First-principles data

Task: estimate the r²SCAN result for CdPb3SeTe3 in Amm2 (remark: doubtful: the gap is so narrow that the bands may be inverted).
Answer: hole effective mass m_h* harmonically averaged over directions 0.147 m_0

Task: estimate the GGA-PBEsol result for a V_B^{×} center (site 2 of 2) in huntite-type B4Fe3LaO12 (periodic cell with 40 atoms) (remark: not the ground state).
Answer: theoretical occupied-unoccupied gap 0.169 eV